First-principles data

Q: What does RPBE give for B solute at the Cu Σ5(210)[001] STGB (fcc) (1.17 solute atoms/nm²) (remark: the same calculation in r2SCAN missed its lab check)?
A: The segregation energy from its most stable site in bulk Cu (negative if bound) (most stable site) is -1.25 eV.